DFT results

formula	space group	system	method	remark	result
Ba2Bi	No. 139	-	r²SCAN+rVV10	-	formation energy -1.01 eV per atom
NbPSe	No. 71	-	r²SCAN, from the optical spectrum	-	plasma energy of the free electrons 2.98 eV
Ga2Al2GeO8	No. 12	temperature: 300, grain: 20, mass of: Ga, mass: 27.0	Boltzmann equation in r²SCAN, with Ga's mass set to 27	-	mean lattice thermal conductivity in grains of 20 nm at 300 K by the Boltzmann equation in r2SCAN, with one element's mass changed 8.23 W/(m K)
ordered ZnSe0.25S0.75	No. 160	-	a calculation of effective masses (r²SCAN on HSE06's structure, without spin-orbit coupling)	-	density-of-states mass of the electrons 0.18 mₑ; density-of-states mass of the holes 2.12 mₑ; mean hole mass 0.92 mₑ; electrons' least distance to the next band, among the states near their edge 1.02 eV; electron mass in the lightest direction 0.19 mₑ; electron mass in the heaviest direction 0.19 mₑ
Ag2HgGeTeS3	Cm	gap: own, wavelength: 2000, thickness: 500	r2SCAN meta-GGA	-	calculated height of the onset of absorption above the band gap 0.24 eV; calculated Kane energy of the transition across the least direct gap 1.06 eV; refractive index at 2000 nm 2.89; birefringence at 2000 nm 0.133
ZrNb2H6	No. 71	-	r2SCAN meta-GGA	-	spin polarisation of the current, negative for the minority spin 0.00 %; lowest plasma frequency of any direction 3.81 eV; highest plasma frequency of any direction 4.24 eV; resistivity times mean free path 13.9 10⁻¹⁶ Ω m²; resistivity times mean free path, along the best axis 12.8 10⁻¹⁶ Ω m²; resistivity times mean free path, along the worst axis 16.1 10⁻¹⁶ Ω m²
LiLa(CN2)2	No. 11	-	r²SCAN+rVV10	-	magnetic moment 0.00 μB per atom
LaZn5	No. 191	(0001) surface	r2SCAN meta-GGA	-	surface energy 1.21 J/m²
Cu2MgIn2S5	No. 20	(0 1 1) surface	r2SCAN meta-GGA	-	surface energy 0.55 J/m²
Sb8Se3	No. 166	(0001) surface	r²SCAN+rVV10	-	surface energy 0.22 J/m²
Ruddlesden–Popper Sr3Sn2O7	No. 36	(1 0 0) surface	r2SCAN meta-GGA	-	ionization energy 4.35 eV
tetragonal SiS2	No. 122	-	HSE06 hybrid DFT	-	calculated band gap 4.28 eV
SrMgGa4	No. 191	-	G0W0 from r²SCAN	-	lifetime of electrons at 2 eV by G0W0 8.8 fs; inelastic mean free path of electrons at 2 eV by G0W0 8.1 nm; inelastic mean free path of electrons at 5 eV by G0W0 1.7 nm; lifetime of holes at 2 eV by G0W0 7.0 fs; inelastic mean free path of holes at 2 eV by G0W0 4.6 nm
Na5GdMo4O16	No. 88	-	r²SCAN+U with independent particles and r²SCAN+U's gap	-	Abbe number 20.0; spread of the onset of absorption between polarisations 0.03 eV; electronic permittivity by independent particles 3.93; absorption coefficient at 589 nm 0.00 per μm; limiting solar efficiency of a film 30 nm thick 0.0 %
Cu2MgGeSeS3	No. 8	-	r2SCAN meta-GGA	-	density 4.14 g/cm³; energy above competing phases 22 meV/atom; cohesive energy 3.78 eV/atom
KPd2Pb	No. 59	-	r2SCAN meta-GGA	-	magnetic moment 0.00 μB per atom
chalcopyrite CuGaTe2	-	-	r²SCAN+rVV10	-	volume 26.9 Å³ per atom
ordered TiGe0.25Si1.75	No. 24	(0 1 2) surface	r2SCAN meta-GGA	-	work function 4.29 eV
DyGaO3	Pnma	-	Boltzmann equation in the hybrid HSE06	-	share of the lattice thermal conductivity that is tunnelling between modes at 300 K by the Boltzmann equation in HSE06 8.04 %; ratio of the best direction's lattice thermal conductivity to the worst's at 300 K by the Boltzmann equation in HSE06 1.10; lattice thermal conductivity in its worst direction at 300 K by the Boltzmann equation in HSE06 6.16 W/(m K); mean width of the phonons, as a share of their frequency, at 300 K by the Boltzmann equation in HSE06 2.33 %; mean lattice thermal conductivity at 300 K by the Boltzmann equation in HSE06 6.46 W/(m K); mean lattice thermal conductivity in HSE06 at 300 K in grains of 20 nm 2.86 W/(m K)
cristobalite-type BPO4	-	-	DD-r²SCANH	-	calculated band gap 12.13 eV
Ba2MgTiO5	No. 46	-	r²SCAN+U	-	electronic permittivity 4.08; lowest optical vibration 71 cm⁻¹; highest vibration at Γ, with the longitudinal shift 767 cm⁻¹; largest principal refractive index 2.05; largest principal Born charge of Ti 5.49 e
Nd6TmS8	No. 225	-	r2SCAN meta-GGA	-	density 5.70 g/cm³; energy above competing phases -2 meV/atom; states at Fermi level 0.35 per eV per atom
V6CoNi	Pm-3	-	Meep, on r²SCAN	-	contrast of the mask's dense lines 91.6 %; mask's difference in best focus between two pitches 14.4 nm
ZnSc2O4	Fd-3m	-	r²SCANh	without LO-TO splitting	highest zone-center phonon 643 cm⁻¹